Simulation summary

Within r2SCAN+rVV10, one triplet O2 molecule in vitreous ZrSiO4 (at rest in the lowest-energy site of one cell, centered 2.43 Å from the nearest atom of the pristine glass, shortest O–O contact 2.44 Å) (remark: a learned potential made the glass; the search can miss sites where the gas takes an electron or reacts) is found to have a sum of the net Bader charges of the molecule's atoms of -0.07 e, an on-molecule spin as a fraction of the free-molecule spin (S/S_free) of 0.96, a guest molecule bond length of 1.225 Å, a Δr_max of the host atoms of 0.15 Å and a distortion energy of the glass matrix of 0.14 eV.
Within r2SCAN+rVV10, one HF molecule in vitreous GeO2 (most stable site in a single supercell, center 2.43 Å from the nearest unperturbed host atom, shortest guest–host distance d(H–O) = 1.50 Å, static) (remark: a learned potential made the glass) is found to have a sum of the net Bader charges of the molecule's atoms of -0.06 e, a guest molecule bond length of 0.985 Å, a Δr_max of the host atoms of 0.36 Å and a distortion energy of the glass matrix of 0.20 eV.
Within r2SCAN+rVV10, one N2 molecule in amorphous MgSiO3 (at one cell's lowest site, centred 2.3 Å from the nearest atom of the undisturbed glass, closest contact N to Mg 2.39 Å, at rest) (remark: a learned potential made the glass; bonds of the glass change) is found to have a sum of the net Bader charges of the molecule's atoms of -0.07 e, a guest molecule bond length of 1.112 Å, a Δr_max of the host atoms of 1.41 Å, a distortion energy of the glass matrix of 0.25 eV and a residual strain energy E_strain after removing the gas of 0.10 eV.
Within r2SCAN+rVV10, one H2 molecule in vitreous GeSe (at one cell's bottleneck, in a ring of 11 Ge and 5 Se atoms, centred 2.08 Å from the nearest atom of the undisturbed glass, closest contact H to Se 2.41 Å, at the transition state) (remark: a learned potential made the glass) is found to have a sum of the net Bader charges of the molecule's atoms of -0.03 e, a guest molecule bond length of 0.746 Å, a Δr_max of the host atoms of 0.61 Å and a distortion energy of the glass matrix of 0.29 eV.
One CO2 molecule in amorphous TiSi2O6 (at one cell's lowest site, centred 2.62 Å from the nearest atom of the undisturbed glass, closest contact O to Ti 2.28 Å, at rest) was studied in r2SCAN+rVV10 (remark: a learned potential made the glass; bonds of the glass change; for the intact gas, which may also react with the glass; counted from a lower form of the glass), where its sum of the net Bader charges of the molecule's atoms equals -0.01 e, its max. bond length (molecule) equals 1.175 Å, its Δr_max of the host atoms equals 0.69 Å and its distortion energy of the glass matrix equals 0.20 eV.
Within r2SCAN+rVV10, one triplet O2 molecule in BSG (Si30B8O72, B:Si = 4:15) (at rest in the lowest-energy site of one cell, centered 3.38 Å from the nearest atom of the pristine glass, shortest O–O contact 3.15 Å) (remark: the glass is a bond-switching model; the search can miss sites where the gas takes an electron or reacts) is found to have a sum of the net Bader charges of the molecule's atoms of -0.01 e, an on-molecule spin as a fraction of the free-molecule spin (S/S_free) of 1, a guest molecule bond length of 1.225 Å, a Δr_max of the host atoms of 0.06 Å and a distortion energy of the glass matrix of 0.00 eV.
One triplet O2 molecule in vitreous Sc2O3 (at rest in the lowest-energy site of one cell, centered 2.02 Å from the nearest atom of the pristine glass, shortest O–O contact 2.40 Å) was studied in r2SCAN+rVV10 (remark: a learned potential made the glass; bonds of the glass change; the search can miss sites where the gas takes an electron or reacts), where its sum of the net Bader charges of the molecule's atoms equals -0.30 e, its on-molecule spin as a fraction of the free-molecule spin (S/S_free) equals 0.85, its guest molecule bond length equals 1.248 Å, its Δr_max of the host atoms equals 1.13 Å, its distortion energy of the glass matrix equals 0.34 eV and its residual strain energy E_strain after removing the gas equals 0.08 eV.
Within r2SCAN+rVV10, one N2 molecule in vitreous Ga2O3 (at one cell's bottleneck, in a ring of 5 Ga and 5 O atoms, centred 1.44 Å from the nearest atom of the undisturbed glass, closest contact N to Ga 2.26 Å, at the transition state) (remark: a learned potential made the glass; bonds of the glass change; for the intact gas, which may also react with the glass; a lower path may be missing) is found to have a sum of the net Bader charges of the molecule's atoms of -0.16 e, a guest molecule bond length of 1.120 Å, a Δr_max of the host atoms of 1.45 Å and a distortion energy of the glass matrix of 1.79 eV.
One H2O molecule in vitreous MgAl2O4 (most stable site in a single supercell, center 1.85 Å from the nearest unperturbed host atom, shortest guest–host distance d(H–O) = 1.48 Å, static) was studied in r2SCAN+rVV10 (remark: a learned potential made the glass; bonds of the glass change; for the intact gas, which may also react with the glass), where its sum of the net Bader charges of the molecule's atoms equals -0.10 e, its max. bond length (molecule) equals 1.028 Å, its Δr_max of the host atoms equals 0.58 Å and its distortion energy of the glass matrix equals 0.90 eV.
One triplet O2 molecule in vitreous Hf2Si2O5N2 (in one cell's bottleneck (nearest atom of the empty glass 1.77 Å from its center), at the TS, where the tightest contact is O···O at 2.32 Å) was studied in r2SCAN+rVV10 (remark: a learned potential made the glass; bonds of the glass change; the search can miss sites where the gas takes an electron or reacts; for the intact gas, which may also react with the glass; what the saddle joins is unconfirmed; the top is approximate, as no saddle converged), where its sum of the net Bader charges of the molecule's atoms equals -0.17 e, its on-molecule spin as a fraction of the free-molecule spin (S/S_free) equals 0.91, its guest molecule bond length equals 1.231 Å, its Δr_max of the host atoms equals 0.66 Å and its distortion energy of the glass matrix equals 1.38 eV.
Within r2SCAN+rVV10, one H2O molecule in amorphous Y2Si2O7 (at one cell's lowest site, centred 2.37 Å from the nearest atom of the undisturbed glass, closest contact H to O 1.75 Å, at rest) (remark: a learned potential made the glass; for the intact gas, which may also react with the glass) is found to have a sum of the net Bader charges of the molecule's atoms of -0.02 e, a max. bond length (molecule) of 0.990 Å, a Δr_max of the host atoms of 0.30 Å and a distortion energy of the glass matrix of 0.34 eV.
Within r2SCAN+rVV10, one N2 molecule in vitreous HfAl2O5 (at one cell's bottleneck, in a ring of 4 Al, 1 Hf and 5 O atoms, centred 1.92 Å from the nearest atom of the undisturbed glass, closest contact N to Hf 2.29 Å, at the transition state) (remark: a learned potential made the glass; for the intact gas, which may also react with the glass) is found to have a sum of the net Bader charges of the molecule's atoms of -0.24 e, a guest molecule bond length of 1.126 Å, a Δr_max of the host atoms of 0.43 Å and a distortion energy of the glass matrix of 1.41 eV.